{"compound": "Rh2ZnAl", "space_group": "P4/mmm", "method": "MS-PBEl", "D(E) averaged from about 0.2 eV below to about 0.2 eV above EF [states/eV per atom]": 0.254, "average Fermi velocity [10⁵ m/s]": 7.977}
{"compound": "IrAgCuAl", "space_group": "F-43m, no. 216", "method": "r2SCAN+rVV10", "D(E) averaged from about 0.2 eV below to about 0.2 eV above EF [states/eV per atom]": 0.335, "average Fermi velocity [10⁵ m/s]": 7.856}